delafossite copper aluminum oxide in R3̄m by DFT-HSE06 (remark: with a line 77% as strong at 421 cm⁻¹) → HSE06 Raman shift of the most intense line 773 cm^-1
Mg₂TiON₂ in P3̄m1 by DFT-HSE06 (remark: with a line 77% as strong at 741 cm⁻¹) → HSE06 Raman shift of the most intense line 500 cm^-1
BaCu₂O₂ in I4₁/amd by DFT-HSE06 → HSE06 Raman shift of the most intense line 485 cm^-1, Raman scattering efficiency of the strongest peak above 50 cm⁻¹ (HSE06) 31.9 10⁻⁹ per cm and steradian, sum of HSE06 scattering efficiencies of all Raman peaks above 50 cm⁻¹ excluding longitudinal optical phonons 63.8 10⁻⁹ per cm and steradian, fraction of the total integrated Raman intensity in the strongest peak (HSE06) 50 %, highest zone-centre vibrational wavenumber from HSE06, excluding the LO shift 607 cm^-1
Ca₃Al₂Si₃S₁₂ in Ia3̄d by DFT-HSE06 → HSE06 Raman shift of the most intense line 417 cm^-1, Raman scattering efficiency of the strongest peak above 50 cm⁻¹ (HSE06) 335.7 10⁻⁹ per cm and steradian, sum of HSE06 scattering efficiencies of all Raman peaks above 50 cm⁻¹ excluding longitudinal optical phonons 968.8 10⁻⁹ per cm and steradian, fraction of the total integrated Raman intensity in the strongest peak (HSE06) 35 %, highest zone-centre vibrational wavenumber from HSE06, excluding the LO shift 551 cm^-1
wurtzite beryllium telluride in P6₃mc by DFT-HSE06 (remark: with a line 93% as strong at 451 cm⁻¹) → HSE06 Raman shift of the most intense line 469 cm^-1
monocalcium aluminate in P2₁/m by DFT-HSE06 (remark: with a line 75% as strong at 253 cm⁻¹) → HSE06 Raman shift of the most intense line 449 cm^-1
CaMnSiS₄ in I222 by DFT-HSE06 → HSE06 Raman shift of the most intense line 391 cm^-1, Raman scattering efficiency of the strongest peak above 50 cm⁻¹ (HSE06) 426.6 10⁻⁹ per cm and steradian, sum of HSE06 scattering efficiencies of all Raman peaks above 50 cm⁻¹ excluding longitudinal optical phonons 760.7 10⁻⁹ per cm and steradian, fraction of the total integrated Raman intensity in the strongest peak (HSE06) 56 %, highest zone-centre vibrational wavenumber from HSE06, excluding the LO shift 531 cm^-1
CaAlSiH in P3m1 by DFT-HSE06 (remark: with a line 100% as strong at 171 cm⁻¹) → HSE06 Raman shift of the most intense line 1286 cm^-1
Cu2CdO4 in I41/amd by DFT-HSE06 → HSE06 Raman shift of the most intense line 684 cm^-1, Raman scattering efficiency of the strongest peak above 50 cm⁻¹ (HSE06) 861.2 10⁻⁹ per cm and steradian, sum of HSE06 scattering efficiencies of all Raman peaks above 50 cm⁻¹ excluding longitudinal optical phonons 1488.7 10⁻⁹ per cm and steradian, fraction of the total integrated Raman intensity in the strongest peak (HSE06) 58 %, highest zone-centre vibrational wavenumber from HSE06, excluding the LO shift 706 cm^-1
Na₂NiHfO₄ in P2/m by DFT-HSE06 → HSE06 Raman shift of the most intense line 631 cm^-1, Raman scattering efficiency of the strongest peak above 50 cm⁻¹ (HSE06) 31.7 10⁻⁹ per cm and steradian, sum of HSE06 scattering efficiencies of all Raman peaks above 50 cm⁻¹ excluding longitudinal optical phonons 78.1 10⁻⁹ per cm and steradian, fraction of the total integrated Raman intensity in the strongest peak (HSE06) 41 %, highest zone-centre vibrational wavenumber from HSE06, excluding the LO shift 631 cm^-1
InSbSeS2 in R-3m by HSE06+D3 → HSE06 Raman shift of the most intense line 293 cm^-1, Raman scattering efficiency of the strongest peak above 50 cm⁻¹ (HSE06) 17943.5 10⁻⁹ per cm and steradian, sum of HSE06 scattering efficiencies of all Raman peaks above 50 cm⁻¹ excluding longitudinal optical phonons 60043.0 10⁻⁹ per cm and steradian, fraction of the total integrated Raman intensity in the strongest peak (HSE06) 30 %, highest zone-centre vibrational wavenumber from HSE06, excluding the LO shift 293 cm^-1
InGeSe₃ in R3̄ by HSE06+D3 → HSE06 Raman shift of the most intense line 164 cm^-1, Raman scattering efficiency of the strongest peak above 50 cm⁻¹ (HSE06) 6582.8 10⁻⁹ per cm and steradian, sum of HSE06 scattering efficiencies of all Raman peaks above 50 cm⁻¹ excluding longitudinal optical phonons 11670.0 10⁻⁹ per cm and steradian, fraction of the total integrated Raman intensity in the strongest peak (HSE06) 56 %, highest zone-centre vibrational wavenumber from HSE06, excluding the LO shift 332 cm^-1